Calculated properties

rev-vdW-DF2 gives an ordered monolayer of the sulfonic acid C18H38O3S (R-SO3H → RSO3* + H*, R = octadecyl, H* on a surface anion) on Al2O3(1-102) (α phase, clean surface) (packing density 4.11 molecules/nm², 1 per supercell) a gauche defect count of the molecular tails of 0 per cell, an average number of bonds to the surface of 2 per molecule and an average O–Al bond length (molecule–surface) of 1.90 Å.